DFT results

We ran r²SCAN on r²SCAN+rVV10 geometries on a surface Mo atom (bonded to H and 10 Mo; level with the adsorbate-free surface's top heavy atom; one of 3 alike) beside reacted trisilylamine (split into H7NSi3 (on Mo) and 2 × H (on Mo)) on bare Mo(110) (coverage 0.89 per nm²) (remark: other products may be lower) and found that its Bader charge of Mo (ground state) is 0.07 e, its Bader charge of Mo (with the core hole, counting its charge) is -0.36 e and its range of the initial-state Mo 3d5/2 shifts over the like atoms (highest less lowest) is 0.05 eV.

We ran DFT-r2SCAN on an excess Mo atom in non-crystalline W4N (largest-void insertion with ionic relaxation, mean of the per-site values) (remark: a learned potential made the glass) and found that its Bader charge of Mo (at the easiest hop's saddle) is 0.49 e, its Bader volume of Mo (at the easiest hop's saddle) is 15.0 Å³, its magnetic moment of Mo (at the easiest hop's saddle) is 0.0 μB and its distance from Mo to its nearest atom (at the easiest hop's saddle) is 2.10 Å.

We ran r²SCAN on r²SCAN+rVV10 geometries on a Mo atom (in Cl4Mo; bonded to 4 Cl, and to 2 W of the surface) of the adsorbed product of the step MoCl5 → MoCl4* + Cl* on clean W(110) (adsorbate coverage of 0.88 per nm²) (remark: the product may have lower forms) and found that its Bader charge of Mo (ground state) is 0.80 e, its Bader charge of Mo (with the core hole, counting its charge) is 0.47 e and its adsorbate's gain of Bader electrons with the core hole (which overstates the charge transfer) is 1.19.

When interstitial Mo in H-free amorphous SiOC at 9% C (q = +3, average of the lowest-energy sites of the cells) is calculated with DFT-r2SCAN (remark: the glass is a bond-switching model), the Bader charge of Mo is 1.98 e and the net spin moment is 3 μB.

We ran r²SCAN on r²SCAN+rVV10 geometries on a Mo atom (in C8H25MoN4; bonded to 4 N, and to 2 O of the surface) of reacted Mo(NMe2)4 (turned into C8H25MoN4 (with H from the slab, on O)) on amorphous SiO2 with 4.1 OH per nm² (coverage 0.69 per nm²) (remark: one small patch, and a learned potential made the glass; the surface is metastable, as it has a lower form; other products may be lower) and found that its Bader charge of Mo (ground state) is 1.88 e, its Bader charge of Mo (with the core hole, counting its charge) is 1.69 e and its adsorbate's gain of Bader electrons with the core hole (which overstates the charge transfer) is 0.14.

When an extra Mo atom in amorphous Zr2Al2O7 (charge +3, mean over cells' lowest sites) is calculated with DFT-r2SCAN (remark: a learned potential made the glass), the Bader charge of Mo is 1.95 e and the net spin moment is 3 μB.

We ran r²SCAN on r²SCAN+rVV10 geometries on a Mo atom (in ClMoO2; bonded to 2 O and Cl, and to O of the surface) of the adsorbed product of the step MoO2Cl2 → MoO2Cl* + Cl* on bixbyite In2O3 exposing an adsorbate-free (111) plane (adsorbate coverage of 0.56 per nm²) (remark: the product may have lower forms) and found that its Bader charge of Mo (ground state) is 2.58 e.

We ran r²SCAN on r²SCAN+rVV10 geometries on a Mo atom (in ClMoO2; bonded to 2 O and Cl, and to 3 O of the surface) of the adsorbed product of the step MoO2Cl2 → MoO2Cl* + Cl* on bare (110) surface of rutile TiO2 (adsorbate coverage of 0.87 per nm²) (remark: the product may have lower forms; less sure, as electrons probably drifted into a level that the hole pulls down) and found that its Bader charge of Mo (with the core hole, counting its charge) is 2.37 e and its adsorbate's gain of Bader electrons with the core hole (which overstates the charge transfer) is 0.66.

When phosphorus substituting for sulfur (P_S) in molybdenite (molybdenum disulfide) (space group P63/mmc, no. 194) (polytype 2H, measured unit-cell dimensions, charge q = -1) is calculated with DFT-r2SCAN, the Bader charge of Mo (mean over 3 atoms 2.4 Å from the defect's centre) is 1.15 e, the Bader charge of S (mean over 7 atoms 3.2 Å from the defect's centre) is -0.64 e, the Bader charge of S (mean over 3 atoms 3.5 Å from the defect's centre) is -0.62 e, the Bader charge of Mo (mean over 2 atoms 4.0 Å from the defect's centre) is 1.24 e and the Bader charge of S (mean over 4 atoms 4.5 Å from the defect's centre) is -0.64 e.